DFT results

transition-state theory on RPBE//r2SCAN+rVV10 gives the reaction Si2H6(g) + H* → SiH3* + SiH4(g) (exchange with a surface group; the molecule's Si atom gives one of its own H atoms to the leaving group, and takes the surface's) at a surface Si atom on H-covered Si(111) (1.15 nm² cell) (remark: not checked against measurements; a higher saddle may lie on the way) a log10 of the rate of crossing the barrier in s⁻¹ (from the gas at 1 Torr, per free site, 400 °C) of -12.1, a log10 of the rate of crossing the barrier in s⁻¹ (from the gas at 1 Torr, per free site, 600 °C) of -8.7, a log10 of the rate of crossing the barrier in s⁻¹ (from the gas at 1 Torr, per free site, 800 °C) of -6.4 and a log10 of the rate of crossing the barrier in s⁻¹ (from the gas at 1 Torr, per free site, 1000 °C) of -4.9.